Simulation summary

[r2SCAN] Ge₂CN₄ (Aea2): static dielectric constant = 8.0
[PBEsol] Ba₄Sb₃AsO₁₄ (C2/m): static dielectric constant = 21.3
[r2SCAN] Mg₂BN₂Br (C2/c), P = 4 GPa: static dielectric constant = 8.9
[PBEsol] barium calcium zinc telluride (BaCaZnTe₃) (Cmcm): static dielectric constant = 14.7
[PBEsol] ordered YAgTe₀.₅S₀.₅Se (Cm) (remark: doubtful): static dielectric constant = 19.3
[PBEsol] Ba₃Al₃Ge₂SbO₁₄ (P321), using the Ba₃Ga₃Ge₂SbO₁₄ cell parameters: static dielectric constant = 10.6
[PBEsol] potassium gold selenide (K₃AuSe₂) (R-3c): static dielectric constant = 7.1
[PBEsol] cesium indium oxide (CsInO₂) (R-3m): static dielectric constant = 14.1
[r2SCAN] Rb₃K₂AgO₂Te (P-4m2): static dielectric constant = 7.2
[r2SCAN] sodium lead cadmium chloride (Na₂PbCdCl₆) (R3): static dielectric constant = 9.9
[r2SCAN] indium tungsten oxide (In₆WO₁₂) (R-3): static dielectric constant = 35.5
[r2SCAN] ordered LiGaSe₀.₅Te₁.₅ (C2): static dielectric constant = 9.0
[PBEsol] Sb₂GeO₅ (Cmc2₁): static dielectric constant = 34.2
[PBEsol] GeSe₂O₆ (P2₁/c): static dielectric constant = 8.4
[PBEsol] lithium titanium rhodium germanide (LiTiRhGe) (F-43m): static dielectric constant = 31.2
[r2SCAN] Sr₂In₂O₂Te₃ (C2/m) (remark: doubtful): static dielectric constant = 32.9